Computed values

When an N atom (in NH2; bonded to 2 H, and to Ga of the surface) of the adsorbed product of the step NH3 → NH2* + H* (NH3 dissociates at a bond to H) on bare GaAs(110) (coverage 0.74 per nm²) is calculated with PBEsol ΔSCF on r²SCAN+rVV10 geometries (remark: not checked against measurements; the product may have lower forms), the core-level N 1s binding-energy shift (relative to N bonded to 3 H in gaseous NH3) is -3.58 eV. When an N atom (in a molecule with no bond to the surface; bonded to H, C and N; donating an H bond to O) of intact adsorbed 1,2,4-triazole on α-cristobalite SiO2(101) surface with 2.4 OSi(CH3)3 and 2.4 OH groups per nm² (coverage 0.61 per nm²) is calculated with r²SCAN ΔSCF on r²SCAN+rVV10 geometries (remark: not checked against measurements; one of several forms of this termination), the core-level N 1s binding-energy shift (relative to N bonded to H, C and N in gaseous triazole) is -1.39 eV, the initial-state part of the N 1s shift (relative to N bonded to H, C and N in gaseous triazole) is -0.28 eV and the final-state (screening) part of the N 1s shift (relative to N bonded to H, C and N in gaseous triazole) is -1.11 eV. When an N atom (bonded to 3 Ga at 1.84 to 1.86 Å; 0.0 Å from the defect's centre; 0.8 Å into the GaN from the interface at the N face (000-1) of GaN) at an N dangling bond (backed by three Ga) (charge -1; 0.8 Å into the GaN from the interface at the N face (000-1) of GaN) in a stack of polar-oriented GaN with Si3N4 overlayers is calculated with PBEsol ΔSCF on HSE06 geometries (remark: atoms' shifts narrowly missed their lab check; one small model of the interface), the core-level N 1s binding-energy shift (relative to the same atom without the defect) is -2.43 eV, the initial-state part of the N 1s shift (relative to the same atom without the defect) is -1.97 eV and the final-state (screening) part of the N 1s shift (relative to the same atom without the defect) is -0.46 eV. We ran LAK ΔSCF on r²SCAN geometries on an N atom (bonded to 6 Ti at 2.09 to 2.13 Å; 3.5 Å from the defect's centre; 2.1 Å into the electrode from the electrode's outer plane against the amorphous HfO2) at interstitial H (3.2 Å into the electrode from the electrode's outer plane against the amorphous HfO2) in a stack of metal-insulator-metal stack of amorphous HfO2 and amorphous SiO2 with TiN(001) electrodes (oxygen excess of 1.7 nm⁻²) (remark: atoms' shifts narrowly missed their lab check; one small model of the interface; the stack has a lower, rebuilt form) and found that its core-level N 1s binding-energy shift (relative to the same atom without the defect) is -0.07 eV. When a defect pair of substitutional Mg on the B site and a N-on-B antisite defect in h-BN (at the measured lattice, charge -1, atom: N with 3 N at 1.39 to 1.52 Å, part of the defect) is calculated with HSE06 ΔSCF on r²SCAN geometries (remark: such values missed their lab check), the core-level N 1s binding-energy shift (relative to the perfect crystal) is 2.11 eV. We ran r²SCAN ΔSCF on r²SCAN+rVV10 geometries on an N atom (in C8H24N4Ta; bonded to 2 C and Ta) of the adsorbed product of the step Ta(NMe2)5 → Ta(NMe2)4* + NMe2* on bare Ru(0001) (coverage 0.99 per nm²) (remark: not checked against measurements; the product may have lower forms; the hole is probably overscreened in this small cell; a charge-transfer final state, so the main line may lie higher) and found that its core-level N 1s binding-energy shift (relative to N bonded to 2 C and Ta in gaseous Ta(NMe2)5, a mean over 5 such atoms, after adding the adsorbate-free surface's work function) is 0.39 eV and its final-state (screening) part of the N 1s shift (relative to N bonded to 2 C and Ta in gaseous Ta(NMe2)5, a mean over 5 such atoms, after adding the adsorbate-free surface's work function) is -1.65 eV. We ran r²SCAN ΔSCF on r²SCAN+rVV10 geometries on an N atom (bonded to N and O, and to 2 W of the surface) of intact adsorbed N2O on bare W(110) slab (coverage 0.88 per nm²) (remark: not checked against measurements; at best metastable, as a reacted form is lower) and found that its core-level N 1s binding-energy shift (relative to N bonded to N and O in gaseous N2O, after adding the adsorbate-free surface's work function) is -7.82 eV, its initial-state part of the N 1s shift (relative to N bonded to N and O in gaseous N2O, after adding the adsorbate-free surface's work function) is -2.21 eV and its final-state (screening) part of the N 1s shift (relative to N bonded to N and O in gaseous N2O, after adding the adsorbate-free surface's work function) is -5.61 eV. When an N atom (bonded to 1 H at 1.00 Å and 2 Si at 1.67 to 1.73 Å; bonded to the added H; 3.9 Å into the amorphous Si3N4 from the interface at the N face (000-1) of Al0.25Ga0.75N) at interstitial H (charge +1; 4.7 Å into the amorphous Si3N4 from the interface at the N face (000-1) of Al0.25Ga0.75N) in a stack of polar-oriented Al0.25Ga0.75N with Si3N4 overlayers is calculated with PBEsol ΔSCF on HSE06 geometries (remark: atoms' shifts narrowly missed their lab check; one small model of the interface; includes this model's interface dipole), the core-level N 1s binding-energy shift (relative to the mean line inside the Al0.25Ga0.75N without the defect) is 0.35 eV, the initial-state part of the N 1s shift (relative to the mean line inside the Al0.25Ga0.75N without the defect) is -0.56 eV and the final-state (screening) part of the N 1s shift (relative to the mean line inside the Al0.25Ga0.75N without the defect) is 0.91 eV.